Calculated properties

Crystal, System, Method, Remark, Result
complexation of aqueous [NbOF3(H2O)2] by HF to form [NbF4(OH)(H2O)] with loss of H2O, -, ωB97M-V/SMD//B3LYP-D4 with 12 explicit outer waters, "not checked against measurements, and ωB97M-V/SMD's mean absolute error on binding constants is 1.8 log units; a species often fell apart among outer waters", log10 of the equilibrium constant at 25 °C -0.6; standard Gibbs energy of reaction at 25 °C 3.2 kJ/mol
reaction [MoO4]²⁻ + C6H6O2 ⇌ [MoO3(C6H4O2)]²⁻ + H2O in aqueous solution, "ligand, in any protonation state: catecholate", PBE0-D3(BJ)/SMD//B3LYP-D4 with 12 explicit outer waters, "not checked against measurements, and ωB97M-V/SMD's mean absolute error on binding constants is 1.8 log units", log10 of the equilibrium constant at 25 °C -1.5
[TiO(H2O)5]²⁺ + C4H6O6 ⇌ [TiO(C4H6O6)(H2O)4]²⁺ + H2O in water, "ligand, in any protonation state: L-tartrate", ωB97M-V/SMD//B3LYP-D4 with no outer waters, "not checked against measurements, and ωB97M-V/SMD's mean absolute error on binding constants is 8.1 log units", log10 of the equilibrium constant at 25 °C -3.0; standard Gibbs energy of reaction at 25 °C 17.0 kJ/mol
complexation reaction [WO4]²⁻ + HF = [WO3F(OH)]²⁻ in water, -, r²SCAN-D4/SMD//B3LYP-D4 with 12 explicit outer waters, "not checked against measurements, and ωB97M-V/SMD's mean absolute error on binding constants is 1.8 log units", log10 of the equilibrium constant at 25 °C -0.4